First-principles data

Task: estimate the r²SCAN result for monoclinic PaTcIn (C2/m).
Answer: L* value 77, colour parameter a* 1, yellowness (b*) 2 and CIELAB chroma C* 2

Task: estimate the r²SCAN result for rhombohedral Sc3Hf3TiN8 (R-3m).
Answer: L* value 56, colour parameter a* -3, yellowness (b*) -16 and CIELAB chroma C* 16

Q: What does r²SCAN give for orthorhombic Sc2HfCu4Ge4 (Immm)?
A: The L* value is 76, the colour parameter a* is -1, the yellowness (b*) is -1 and the CIELAB chroma C* is 1.

Task: estimate the r²SCAN result for tetragonal CaCu2Ga2 (P4/nmm).
Answer: L* value 89, colour parameter a* -2, yellowness (b*) 6 and CIELAB chroma C* 7

Task: estimate the r²SCAN result for monoclinic Sc3NiGe3 (C2/m).
Answer: L* value 72, colour parameter a* 0.00, yellowness (b*) 1 and CIELAB chroma C* 1

Task: estimate the r²SCAN result for monoclinic Mg2Ag2Au3 (C2/m).
Answer: L* value 90, colour parameter a* 2, yellowness (b*) 10 and CIELAB chroma C* 11

Q: What does r²SCAN give for tetragonal NbPt12Al3 (P4/mmm)?
A: The L* value is 83, the colour parameter a* is -2, the yellowness (b*) is 0.00 and the CIELAB chroma C* is 2.

Task: estimate the r²SCAN result for orthorhombic La2NiCu3 (Pmm2).
Answer: L* value 79, colour parameter a* 1, yellowness (b*) 3 and CIELAB chroma C* 3

Task: estimate the r²SCAN result for TiPtZn (P-3m1).
Answer: L* value 80, colour parameter a* -2, yellowness (b*) 5 and CIELAB chroma C* 5

Task: estimate the r2SCAN+rVV10 result for orthorhombic Sr2RhIrGe2 (Ibam).
Answer: L* value 72, colour parameter a* 2, yellowness (b*) 17 and CIELAB chroma C* 17

Q: What does r²SCAN give for tetragonal LaIr2SnP (P4/nmm)?
A: The L* value is 71, the colour parameter a* is 3, the yellowness (b*) is -1 and the CIELAB chroma C* is 3.

Task: estimate the r²SCAN result for cubic Ta6RuGa (Pm-3).
Answer: L* value 86, colour parameter a* -1, yellowness (b*) 8 and CIELAB chroma C* 8